DFT results

## O vacancy with added N near the interface of amorphous SiO2 on monolayer MoS2, 1.8 Å into the a-SiO2 from interface 1
r2SCAN+rVV10 results
remark: one site in one model; not checked against measurements
passivation reaction energy (negative if exothermic) exchanging atoms with N2 molecules (Fermi level at mid-gap of monolayer MoS2): -0.80 eV
passivation reaction energy (negative if exothermic) from NH3, releasing 3/2 H2 (Fermi level at mid-gap of monolayer MoS2): 0.19 eV